DFT results

[r2SCAN meta-GGA] Ir2NiCuAl2 (P4mm), -2.4% uniaxial strain along [110]: lattice constant a = 2.936 Å, c = 17.51 Å, ρ = 12.34 g/cm3, average nearest-neighbor distance = 2.487 Å, smallest first-neighbour distance of nickel = 2.420 Å, largest Ni–ligand distance in the first coordination shell = 2.936 Å
[DFT (PBEsol)] CoPt2Ni8 (C2/m): lattice constant a = 12.80 Å, unit cell dimension b = 3.582 Å, c = 5.664 Å, ρ = 12.22 g/cm3, average nearest-neighbor distance = 2.439 Å, ∠(a, c) of the conventional cell = 106.1 deg
[r2SCAN meta-GGA] TaNiGa (P-62m), +2% biaxial strain in the (0001) plane: lattice constant a = 6.419 Å, c = 3.599 Å, ρ = 12.00 g/cm3, average nearest-neighbor distance = 2.493 Å, smallest first-neighbour distance of gallium = 2.425 Å, largest Ga–ligand distance in the first coordination shell = 2.439 Å
[r²SCAN+D3(BJ)] HfTaW6S12Se4 (Imm2): lattice constant a = 3.251 Å, unit cell dimension b = 50.23 Å, c = 5.630 Å, ρ = 7.812 g/cm3, average nearest-neighbor distance = 2.457 Å, smallest first-neighbour distance of selenium = 2.550 Å